Calculated properties

[rev-vdW-DF2] CH₃ on EtCp-precovered (1.9 nm⁻²) Co/Si-terminated CoSi(100), in-plane cell area 1.56 nm²: q_Bader(ads) = -0.65 e, adsorbate-induced work function change = -0.04 eV, harmonic ν_max of the adsorbate = 3043 cm⁻¹
[r2SCAN+rVV10//rev-vdW-DF2] RuF₅* + Al* → RuF₄* + AlF* on Al-terminated RuAl(100) with an Al precoverage of 14.9 per nm², in-plane cell area 1.07 nm² (remark: the same calculation in rev-vdW-DF2 missed its lab check on clean surfaces' barriers; the surface itself rearranges; it may split as it lands; the layer is metastable; the barrier may be too low, as DFT didn't follow the whole path; further bonds break past the saddle): energy barrier measured from the isolated adsorbed reactants = 0.65 eV
[HSE06-D3(BJ)//r2SCAN+rVV10] SnF₄ bulk (I4/mmm), etch reaction SnF4(s) + 3 HCOOH(g) → SnF(HCOO)3(g) + 3 HF(g) (remark: only r2SCAN+rVV10 has a lab check's verdict): overall reaction energy per removed atom = 1.33 eV
[PBEsol at r2SCAN's lattice] wurtzite GaN, B–Mn complex (B_Ga–Mn_Ga), charge +1, C1 symmetry, local vibrational mode: the 2nd highest of 10 (remark: may lie within the host's longitudinal optical band): harmonic wavenumber = 742 cm⁻¹